| Formula | Symmetry | Case | Theory | Remark | Result |
|---|---|---|---|---|---|
| KCs3S2 | P-4m2 | point defect Se_S, 1 in 8 | r2SCAN+D4 | - | substitution energy E_sub 0.01 eV |
| RuCr3(110) | P4/mmm | 8.0 Å film | r2SCAN+rVV10 | doubtful: it includes the strain energy of another functional's geometry | surface energy per unit area 3.77 J/m^2 |
| BiAlCd2O6 | R3 | point defect In_Cd (site 2 of 2), 1 in 8 | r2SCAN+D3(BJ)-ATM | - | substitution energy E_sub -1.05 eV |
| YLa2Mg(100) | I-4m2 | 4.9 Å film | HSE06 hybrid DFT | - | DOS within ~0.2 eV of E_F 1.045 states/eV per atom |
| C2Sn5Pb | Pmm2 | - | r2SCAN meta-GGA | - | V/N 25.7 Å³ per atom |
| La2SbTe3 | P4/nmm | (100) surface, 6.6 Å film | r2SCAN meta-GGA | - | calculated electronic band gap 0.00 eV |
| RhIr2La4(001) | C2/m | 12.6 Å film | HSE06 hybrid DFT | - | DOS within ~0.2 eV of E_F 0.471 states/eV per atom |
| VCuO3(010) | Cm | 11.0 Å film | HSE06 hybrid DFT | - | calculated electronic band gap 0.51 eV |
| In2Al3Sb5 | Imm2 | - | rev-vdW-DF2 | - | calculated minimum direct band gap 0.521 eV |
| ZnCaBaS3 | Cmcm | neutral point defect v_S (5-fold site), 36-atom cell | HSE06 hybrid DFT | - | calculated largest E_g near the Fermi energy 1.865 eV; calculated E_LUMO − E_HOMO 1.865 eV |
| KMnF3 | P21/m | (100) surface, 8.8 Å film | DFT (PBEsol) | not the ground state | ionization energy 3.80 eV |
| GaZn3Sr3 | P-1 | point defect Hg_Zn (next to 2 Zn), 1 in 12 | r2SCAN+SOC | doubtful: it includes the strain energy of another functional's geometry | substitution energy E_sub -0.85 eV |
| CoSr3C3N3(0001) | P6_3/m | 10.7 Å film | DFT (PBEsol) | - | EA 1.99 eV |
| HfFeCoGa | F-43m | Zn substituting for Ga, 1 in 8 | HSE06 hybrid DFT | - | substitution energy E_sub 1.51 eV |
| MnCaF6 | R-3 | point defect Cu_Ca, 1 in 4 | DFT (PBEsol) | doubtful | substitution energy E_sub 8.21 eV |
| V3Mo4 | I4/mmm | - | BEEF-vdW | doubtful: it includes the strain energy of another functional's geometry | formation energy per atom -0.12 eV per atom |
| UNCl(100) | P4/nmm | 3.8 Å film | r2SCAN meta-GGA | - | net spin moment 0.67 μB/atom |
| AlCuI4 | I-4 | point defect In_Al, 1 in 5 | AM05 | doubtful: it includes the strain energy of another functional's geometry | substitution energy E_sub 0.54 eV |
| V2NiSe6 | C2/m | point defect S_Se (site 2 of 3), 1 in 18 | rVV10 | - | substitution energy E_sub -0.50 eV |
| PdNa2H6(111) | Fm-3m | 12.5 Å film | HSE06 hybrid DFT | - | calculated electronic band gap 4.16 eV |
| CoNb4As | P4/mcc | - | r2SCAN meta-GGA | - | DOS within ~0.4 eV of E_F 0.739 states/eV per atom |
| Al5Ga3N7As | Cm | neutral point defect v_Al (site 5 of 5), 32-atom cell, from the pure elements | DFT-LDA | doubtful: it includes the strain energy of another functional's geometry | energy of formation 7.05 eV |
| CdRb2SbH | P2_1/m | - | r2SCAN meta-GGA | - | conduction-band effective mass 0.23 mₑ |
| KScIn2Br6 | R3 | neutral In vacancy (site 1 of 2), 30-atom cell | DFT (PBEsol) | doubtful: the moment doesn't fit the electron count, so bands are partly filled on this k-mesh | net spin magnetization integrated over the cell 0.537 μ_B; maximum site-projected spin moment 0.140 μ_B |